Calculated properties

crystal, space group, theory, remark, surface energy [J/m2]
Al2CO (011), "Pna2_1, no. 33", DFT (r2SCAN), may be polar, 2.00
ordered Sr0.25Ca0.75TiO3 (010), "Pm, no. 6", DFT (r2SCAN), -, 1.24
BiNa6S2 (11-21), "P-3m1, no. 164", r²SCAN+rVV10, -, 0.35
Al2InO6Y (001), "Pmc2_1, no. 26", DFT (r2SCAN), -, 1.61